Within r2SCAN meta-GGA, LiMg6MnO8 in P4/mmm is found to have a ρ of 3.78 g cm⁻³, a decomposition energy (negative if stable) of 32 meV per atom, an atomisation energy per atom of 5.11 eV per atom and a DOS at the Fermi level of 0.03 per eV per atom.

K2TcCl6 in Fm-3m was studied in r2SCAN+rVV10, where its highest magnetic moment on any atom equals 2.06 μ_B, its saturation magnetisation μ_0M_s equals 0.00 T and its energy advantage of parallel spin alignment over the best alternative arrangement equals -13 meV per magnetic atom.

Within PET-MAD, BaThO3 in Pnma (temperature: 1600) is found to have a mean linear thermal expansion coefficient from 300 to 1600 K by molecular dynamics with a universal interatomic potential of 11.6 ppm/°C.

LiCoPO4 in Pc (element: Li) was studied in r2SCAN+U, where its hull distance of the fully Li-depleted structure equals 81 meV per atom.